Computed values

Y3MnAl3SiGe (P-6); WC; density of states N(E) averaged over approximately E$_{F}$ ± 0.4 eV: 0.509 states/eV per atom; spin polarization ratio near the Fermi energy: -46.57 %; maximum atom-resolved spin moment: 1.904 μB; magnetocrystalline anisotropy energy (positive for an easy axis): -0.031 meV per atom; magneto-crystalline anisotropy energy (MAE) per volume (positive values favour an easy axis): -0.267 MJ/m³; orbital moment of the most magnetic element: 0.046 μB
Al$_{2}$AgNi (P4/mmm); SOGGA; density of states N(E) averaged over approximately E$_{F}$ ± 0.4 eV: 0.269 states/eV per atom
IrBi2O6 (Pc), Sn substituting for Bi (site 2 of 2), 25% Sn; TASK; density of states N(E) averaged over approximately E$_{F}$ ± 0.4 eV: 0.390 states/eV per atom
MoSi2-type PdTi$_{2}$ (I4/mmm), lanthanum at the titanium position, doped with 25% lanthanum; optB88-vdW; density of states N(E) averaged over approximately E$_{F}$ ± 0.4 eV: 1.224 states/eV per atom